DFT results

crystal & space group & theory & remark & formation energy [eV/atom] \\
\hline
ZrNi4Au & F-43m & r²SCAN & - & -0.43 \\
Ag2InGaSSe3 & P1 & rev-vdW-DF2 & doubtful: it includes the strain energy of another functional's geometry & -0.42 \\
LaAuAl & Imm2, #44 & vdW-DF3-opt1 & doubtful: it includes the strain energy of another functional's geometry & -0.77 \\
PtRh3 & P4/mmm & HSE & - & -0.01 \\